CdGeI4 (space group P2/m); RPA@r2SCAN; energy of mixing from GeI2 and CdI2 in the R-3m structure: 5.090 meV/atom
CaCdC₂N₄ (space group R3̄m), 1 + 1 superlattice; r2SCAN; density: 3.469 g/cm³; mean distance to the nearest neighbour: 1.527 Å; lattice constant a: 3.623 Å; lattice constant c: 29.38 Å; mean distance from Cd to its 6 nearest neighbours: 2.401 Å; mean distance from Ca to its 6 nearest neighbours: 2.441 Å
Cu₄MnSe₄ (space group I4̄2m), at 16 GPa; LDA; density of states within about 0.2 eV of the Fermi level: 0.306 states/eV per atom; spin polarisation near the Fermi level: 96.24 %; largest spin moment on one atom: 2.898 μB
VHfWC₃ (space group P3̄m1); PBEsol; volume: 10.3 Å³ per atom
TiVW₂N₄ (space group Pmm2); r2SCAN; formation energy: -0.93 eV per atom
ordered MgInI₁.₅Br₀.₅Cl (space group Fmmm); BEEF-vdW; formation energy: -1.23 eV per atom
NiCo₃ (space group Pm3̄m); OFR2; computed band gap: 0.00 eV
BeHgCdO₃ (space group Imm2); PBEsol; lowest optical phonon at the zone centre (negative if imaginary): -49.44 cm⁻¹
Sr₃Cu₂AgAs₃ (space group R32); BEEF-vdW; computed band gap: 0.00 eV
CaRuO₄ (space group I4₁/a), +1% biaxial strain in the (001) plane, other dimensions held; r2SCAN; computed band gap: 0.75 eV
Hf₂S (dihafnium sulfide) (space group P3̄m1); optPBE-vdW; density of states within about 0.4 eV of the Fermi level: 0.316 states/eV per atom
KTlIn₂Cl₄ (space group P2/m); PBEsol (remark: doubtful); hole mass (harmonic mean over directions): 0.351 m_e
ZnCN₂ (zinc cyanamide) (space group R3̄m); GLLB-SC; mean electron effective mass: 0.68 electron masses
ZrTe₂ (zirconium ditelluride) (space group R3̄m); r2SCAN+D3(BJ); volume: 31.9 Å³ per atom
Rb₂CaMgF₆ (space group Fm3̄m), at 3 GPa; HSE06; computed smallest direct gap: 9.409 eV
CsNaCdS2 (space group P3m1); PET-MAD-S 1.6 (machine-learned potential); volume: 28.4 Å³ per atom
SO₃ (sulfur trioxide) (space group P2₁/c), +3% biaxial strain in the (010) plane, other dimensions held; rVV10 (remark: without LO-TO splitting); highest zone-center phonon frequency: 1426 cm⁻¹
ZrPtPdZn (space group Imm2); HSE06; volume: 16.4 Å³ per atom
AuMg5 (space group P-62m); PET-OMat-S (machine-learned potential); elastic constant C44: 27.78 GPa; Poisson's ratio (Hill average): 0.268; longitudinal speed of sound in a polycrystal: 4.325 km/s; transverse speed of sound in a polycrystal: 2.434 km/s; elastic Debye temperature: 296.0 K
TlSiS₃ (space group P3̄1m), +1.5% biaxial strain in the (0001) plane; HSE06+D3(BJ); volume: 21.9 Å³ per atom
Pd₂Ni (space group I4/mmm), +3% uniaxial strain along [001]; BLYP; density of states within about 0.2 eV of the Fermi level: 1.478 states/eV per atom; mean Fermi velocity: 2.856 10⁵ m/s; spin polarisation near the Fermi level: -69.74 %; largest spin moment on one atom: 0.822 μB
Ga2Al3N3P2 (space group R3m); PBEsol; density of states within about 0.2 eV of the Fermi level: 0.110 states/eV per atom
AgAuTe₂ (space group P3m1); OFR2; formation energy: 0.07 eV per atom
Ta3Cr5 (space group P4/mmm); PET-OMat-S (machine-learned potential) (remark: without LO-TO splitting); highest zone-center phonon frequency: 329 cm⁻¹
K3F2Br (space group Immm), +1.5% uniaxial strain along [100]; HSE06; computed smallest direct gap: 5.831 eV; energy relative to the unstrained cell: 0.374 meV/atom; uniaxial stress, positive in tension: 0.307 GPa
ordered Sn₀.₂₅Si₀.₂₅Ge₀.₅ (space group Pmm2), -2.4% uniaxial strain along [100], other dimensions held; LDA; energy relative to the unstrained cell: 5.717 meV/atom; uniaxial stress, positive in tension: -3.223 GPa
PdNi₂Al₃ (space group P4/mmm); WC; volume: 12.7 Å³ per atom
PbZn3Se3Te (space group Pmm2); r2SCAN; mean electron effective mass: 0.29 electron masses
PdPtSe₂ (space group Pmmm); PBEsol; transverse speed of sound in a polycrystal: 1.425 km/s; elastic Debye temperature: 173.6 K
ordered Sn₀.₁₂₅Ge₀.₈₇₅ (space group R3); r2SCAN; density of states within about 0.2 eV of the Fermi level: 0.203 states/eV per atom
InGa3Sb4 (space group Cm); HSE06; computed smallest direct gap: 0.374 eV; hole mass (harmonic mean over directions): 0.064 m_e [measured: Ga0.75In0.25Sb (alloy, F-43m): band gap = 0.5 eV (polycrystal, 300 K, electrical and optical)]
ScPdAg (space group I4mm); BEEF-vdW; formation energy: -0.56 eV per atom